compound  symmetry  case  functional  εzz (z normal to the (0001) plane) [%]
boron phosphide  P6_3/mmc  under biaxial strain of -1.5% in the (0001) plane  r2SCAN+rVV10  -0.073